r2SCAN+rVV10 gives Pd_Al in aluminum antimonide (AlSb) (space group F-43m, cubic) (remark: this charge state isn't settled) a net atomic charge of Pd from Bader analysis, defect charge state +1 of -0.38 e and a net atomic charge of Pd from Bader analysis, defect charge state -1 of -0.46 e. r2SCAN+rVV10 predicts that Pd on Ga's site in GaAlSb2 (space group P-4m2) (an ordered alloy) (remark: this charge state isn't settled) has a net atomic charge of Pd from Bader analysis, defect charge state -1 of -0.47 e. r2SCAN+rVV10 predicts that Pd_Al in ordered In0.75Al0.25As (space group P-43m, cubic) (ordered alloy) (remark: this charge state isn't settled) has a net atomic charge of Pd from Bader analysis, defect charge state +1 of -0.06 e, a net atomic charge of Pd from Bader analysis, defect charge state 0 of -0.06 e and a net atomic charge of Pd from Bader analysis, defect charge state -1 of -0.07 e. r2SCAN+rVV10 predicts that Pd on Bi's site in rhombohedral Bi2Se3 (space group R-3m) has a net atomic charge of Pd from Bader analysis, defect charge state +1 of 0.38 e and a net atomic charge of Pd from Bader analysis, defect charge state 0 of 0.36 e. DFT-r2SCAN predicts that Pd_i in ordered Sc0.125Al0.875N (space group Cm, monoclinic) (ordered alloy) has a net atomic charge of Pd from Bader analysis, defect charge state -2 of -1.47 e. DFT-r2SCAN predicts that Pd_i in cubic scandium oxide has a net atomic charge of Pd from Bader analysis, defect charge state +4 of 1.26 e, a net atomic charge of Pd from Bader analysis, defect charge state +3 of 1.01 e, a net atomic charge of Pd from Bader analysis, defect charge state +2 of 0.78 e, a net atomic charge of Pd from Bader analysis, defect charge state +1 of 0.50 e and a net atomic charge of Pd from Bader analysis, defect charge state 0 of 0.07 e.